β-Ga2O3 [#12], complex of interstitial gallium and oxygen-site carbon (Ga_{i}–C_{O}) | HSE (remark: C_O–Ga_i(+6) may not be converged) | binding energy Eb (C_{O}^3+ + Ga_{i}^3+ → (C_{O}-Ga_{i})^6+, energy released on pairing): -1.57 eV
cassiterite (SnO2), complex of a tin-site vacancy and tin-site antimony (VSn–SbSn) | HSE (remark: the host may rearrange around Sb_Sn–v_Sn(0); Sb_Sn–v_Sn can rearrange into a lower defect; v_Sn(0) can rearrange into a lower defect; the host may rearrange around v_Sn(0); v_Sn can rearrange into a lower defect) | binding energy Eb (EF at midgap, energy released on pairing): 0.61 eV | binding energy Eb (neutral pair from neutral constituents, energy released on pairing): 2.04 eV